Computed values

Measurements on Tm2O3 (Ia-3) find a formation enthalpy of -3.9 eV/atom. DFT-r2SCAN predicts that rhombohedral Tm2O3 (thulium oxide) in No. 167 has a formation energy of -4.0 eV/atom.
DFT-PBE gives B2 FeCo in Pm-3m a formation energy of -0.1 eV/atom.
DFT-r2SCAN gives tetragonal Li2LaAlO4 in No. 121 a formation energy of -3.0 eV/atom.
DFT-r2SCAN predicts that CaPd3Ti4O12 in Im-3 has a formation energy of -2.5 eV/atom.
r2SCAN+rVV10 predicts that LiMg3S2Br3 in P3m1 (no spin) has a formation energy of -1.6 eV/atom.
PBE+U predicts that Sr2FeHfO6 in I-4c2 has a formation energy of -2.9 eV/atom.
DFT-r2SCAN predicts that KCuNiSe2 in I-4m2 has a formation energy of -0.6 eV/atom.
DFT-PBE gives rhombohedral Ga2Zr4NbN3 in No. 160 a formation energy of -1.2 eV/atom.